Calculated properties

| compound | system | theory | remark | lower estimate of log10 of the relative uptake rate, Mo(110) vs. Si₃N₄, at T = 250 °C | lower estimate of log10 of the relative uptake rate, Mo(110) vs. Si₃N₄, at T = 400 °C | lower estimate of log10 of the relative uptake rate, Mo(110) vs. Si₃N₄, at T = 550 °C | upper bound for the uptake rate on Mo(110) relative to that on Si₃N₄, as log10, at 250 °C | upper bound for the uptake rate on Mo(110) relative to that on Si₃N₄, as log10, at 400 °C | upper bound for the uptake rate on Mo(110) relative to that on Si₃N₄, as log10, at 550 °C |
|---|---|---|---|---|---|---|---|---|---|
| bare Mo(110) versus amorphous Si₃N₄ with surface densities of 4.3 nm⁻² NH₂ and 4.3 nm⁻² NH | initial uptake of MoO2Cl2 after the inhibitor methanesulfonic acid (100 Pa; a layer with a one-molecule gap in each cell wherever it stays), precursor partial pressure 10 Pa | transition-state theory on optB88-vdW//r²SCAN+rVV10 (no better than guessing on published processes) | r2SCAN+rVV10 missed its lab check on sticking probabilities; first steps on ideal surfaces, not a film's selectivity; one patch of a glass that a learned potential made; the limits are for a further step that takes 1 s or no time; the slab has a lower form; this approach missed its lab check on selectivity; uptake on Mo(110) is rough; uptake on Si3N4 may be too high | -2.7 | -5.0 | -6.5 | 9.2 | 7.5 | 6.2 |